Computed values

## single Ru adatom on the Ta(110) surface alloy with 25 at.% Cu in the outermost layer
transition-state theory on RPBE with r2SCAN+rVV10's prefactor results
remark: not checked against measurements; the added element's arrangement is assumed; the prefactor is assumed, and may be tenfold off
adatom-surface atom exchange rate per path at 25 °C: 0.035 s⁻¹
adatom-surface atom exchange rate per path at 100 °C: 23 s⁻¹
adatom-surface atom exchange rate per path at 250 °C: 36000 s⁻¹
adatom-surface atom exchange rate per path at 400 °C: 2.1e+06 s⁻¹